DFT results

r²SCAN + T-matrix and Boltzmann transport gives the Ta_i defect in zinc-blende gallium arsenide (space group F-43m, cubic) (charge +2, 3 unpaired electrons, no free-carrier scattering, 1e20 defects/cm³) (remark: this method missed its lab check on dopants that give free carriers; the defect's scattering is probably a little low; leaves out scattering by the defect's spin or reorientation) a lattice thermal conductivity κL at 200 K of 28.0 W/m-K, a lattice thermal conductivity κL at 400 K of 17.0 W/m-K and a lattice thermal conductivity κL at 600 K of 12.4 W/m-K.